At the DFT-PBEsol level, In_Sc× in trigonal ScCuIn in #157 (27-atom simulation cell, with respect to the elemental phases) shows a defect formation energy of 1.43 eV.
According to rVV10, V_Se× (next to 2 Ti and 1 Zr) in monoclinic Zr₂TiSn₂Se₁₀ in #12 (30-atom simulation cell, with respect to the elemental phases) has a defect formation energy of 1.93 eV.